Simulation summary

According to r2SCAN, YAg4Zn2 (I4/mmm, No. 139) has a shear modulus of 22 GPa and a Young's modulus of 61 GPa.
At the r2SCAN+rVV10 level, Cu2ZnGeTe2Se2 (C2, No. 5) shows a shear modulus of 28 GPa and a Young's modulus of 73 GPa.
According to r2SCAN+rVV10, AuAlTe2 (I-42d, No. 122) has a shear modulus of 20 GPa and a Young's modulus of 54 GPa.
According to r2SCAN+rVV10, Cd3Se2S (Cc) has a shear modulus of 15 GPa and a Young's modulus of 41 GPa.
At the r2SCAN+rVV10 level, Os3Te8 (R-3, No. 148) shows a shear modulus of 58 GPa and a Young's modulus of 141 GPa.
According to r2SCAN, Ca3IrN3 (Cmcm) has a shear modulus of 57 GPa and a Young's modulus of 143 GPa.
At the r2SCAN level, NiNb3S6 (P6_322, No. 182) shows a shear modulus of 63 GPa and a Young's modulus of 153 GPa.
At the r2SCAN+rVV10 level, ZrGe2O6 (P42/mnm) shows a shear modulus of 121 GPa and a Young's modulus of 311 GPa.
According to r2SCAN+U, Ni2InNbO6 (R3) has a shear modulus of 73 GPa and a Young's modulus of 194 GPa.
According to r2SCAN, BeGaAlTe4 (I-4, No. 82) has a shear modulus of 25 GPa and a Young's modulus of 63 GPa.
According to r2SCAN, Mo3Cr2MnB4 (Amm2) has a shear modulus of 197 GPa and a Young's modulus of 475 GPa.
At the r2SCAN+rVV10 level, CaCu2Sn2 (C2/m) shows a shear modulus of 33 GPa and a Young's modulus of 85 GPa.
According to r2SCAN+rVV10, Pd7InAs2 (I4/mmm) has a shear modulus of 44 GPa and a Young's modulus of 121 GPa.
At the PBEsol level, PbZrO4 (P2/c) shows a shear modulus of 56 GPa and a Young's modulus of 149 GPa.
At the r2SCAN level, YRhGa (Pnma) shows a shear modulus of 29 GPa and a Young's modulus of 82 GPa.
According to r2SCAN+rVV10, zinc-blende ZnSe (F-43m) has a shear modulus of 30 GPa and a Young's modulus of 78 GPa. As measured, ZnSe (F-43m) has a shear modulus of 29.1 GPa and a Young's modulus of 67.2 GPa (polycrystal, 298 K, chemical vapour deposited).